DFT results

| crystal | symmetry | method | POP share of the total hole scattering rate at 600 K (pure crystal) [%] | best-to-worst-axis S²σ ratio at 600 K from AMSET, at the hole concentration that maximises the best-axis S²σ | maximum p-type power factor along the best axis at 600 K from AMSET [μW/(cm K²)] | p-type conductivity at p = 10¹⁹ cm⁻³ and 600 K (AMSET) [S/cm] | μ<sub>h</sub> (p = 10¹⁹ cm⁻³, 600 K, AMSET) [cm²/Vs] |
|---|---|---|---|---|---|---|---|
| ZnAlBS4 | I-4 | AMSET without the carriers' screening of phonons (r2SCAN's bands fitted to HSE06's, with spin-orbit coupling) | 96 | 1.8 | 11.1 | 4 | 2 |
| CdAlSbSe | R3m, #160 | AMSET without the carriers' screening of phonons (r2SCAN's bands fitted to HSE06's, with spin-orbit coupling) | 92 | 9.9 | 9.9 | 68 | 42 |
| Bi<sub>4</sub>Te<sub>3</sub>S<sub>3</sub> | R3m, #160 | AMSET without the carriers' screening of phonons (r2SCAN's bands fitted to HSE06's, with spin-orbit coupling) | 87 | 2.4 | 6.3 | 73 | 22 |
| HgCd<sub>3</sub>Te<sub>4</sub> | P-43m, #215 | AMSET without the carriers' screening of phonons (r2SCAN's bands fitted to HSE06's, with spin-orbit coupling) | 94 | 1.0 | 10.3 | 31 | 20 |